Computed values

hexagonal Pd2Pt2GeSi [#187] | GGA-PBEsol | V/N: 14.4 A^3/atom
BiTeCl [P63mc] | r²SCAN+rVV10 | V/N: 33.1 A^3/atom
hexagonal Ti3AlC2 [#194], +3% axial strain along [11-20] at fixed cross-section | DFT-LDA | average DOS within approximately ±0.4 eV of the Fermi level: 0.334 states/eV per atom
CdIn2SnO6 [P-6m2] | r²SCAN+D3(BJ) | ΔEf: -1.53 eV/atom